Within DFT (r2SCAN), Sr2Nb2O7 (strontium pyroniobate) (space group Cmcm, no. 63) (remark: has imaginary modes) is found to have a minimum phonon frequency (negative if imaginary) of -84 cm^-1, a maximum phonon wavenumber of 885 cm^-1 and a frequency of the uppermost LO branch as q → 0 of 859 cm^-1. Within DFT (r2SCAN), Y2HfS5 (space group Pnma, no. 62) is found to have a hole Fröhlich mass of 0.62 m_e and a Frohlich mass (electron) of 0.72 m_e.